We ran r²SCAN on C6In2Nb7 [R-3m] and found that its magnetic moment per atom is 0.00 μ_B/atom.
When BF10Ge6LiN6 [P-3] is calculated with DD-RSH-CAM with spin-orbit coupling, the calculated band-gap energy is 3.81 eV.
When MgS [P6_3/mmc] is calculated with r²SCAN, the crystal density is 2.22 g/cm³, the decomposition energy ΔE_d (compound minus competing phases) is 48 meV per atom and the cohesive energy is 3.96 eV atom⁻¹. In the lab, MgS (Fm-3m) shows a cohesive energy of 739 kJ/mol, or 3.83 eV per atom (heats of formation). In the lab, MgS (NaCl type, Fm-3m) shows a density of 2.66 g/cm³.
We ran r²SCAN on the (105) surface of GeLa3Se2 [Immm] and found that its E_vac − E_F is 2.71 eV.